First-principles data

## Mn1 O8 Ta2 Zn2 (space group C2/c)
r²SCAN results
energy of formation: -2.50 eV/atom

## (110)-oriented Pd3 Se8 Ta2 surface (space group Pbam)
r²SCAN+rVV10 results
surface energy: 0.32 J/m2

## (100)-oriented Li2 Ni5 O9 surface (space group P1)
r²SCAN results
remark: may be polar
surface energy: 1.15 J/m2

## Au1 Lu1 O2 (space group R-3m)
HSE06 results
theoretical least direct gap: 3.52 eV
theoretical band gap with spin-orbit coupling: 3.23 eV

## S3 Sb1 Sc1 (space group Pnma)
r²SCAN+rVV10 results
lowest optical vibration at Γ: 40 cm⁻¹
highest vibration at Γ, with the longitudinal shift: 375 cm⁻¹
mean frequency of the polar vibrations: 72 cm⁻¹

## Ca3 O12 Sn4 Sr1 (space group Pm)
HSE06 results
energy of formation: -2.29 eV/atom

## Mg3CdSe4 (space group Pmn21)
G₀W₀@r²SCAN (with r²SCAN's spin-orbit coupling added) results
theoretical least direct gap by G0W0 with spin-orbit coupling: 3.76 eV
theoretical excess of the least direct gap over the band gap by G0W0 with spin-orbit coupling: 0.00 eV

## YAlO3 perovskite, temperature: 600
Boltzmann equation in r²SCAN results
mean lattice thermal conductivity in r2SCAN at 600 K: 5.65 W/(m K)
lattice thermal conductivity in its worst direction at 600 K by the Boltzmann equation in r2SCAN: 5.02 W/(m K)
ratio of the best direction's lattice thermal conductivity to the worst's at 600 K by the Boltzmann equation in r2SCAN: 1.22
mean width of the phonons, as a share of their frequency, at 600 K by the Boltzmann equation in r2SCAN: 3.40 %
share of the lattice thermal conductivity that is tunnelling between modes at 600 K by the Boltzmann equation in r2SCAN: 16.00 %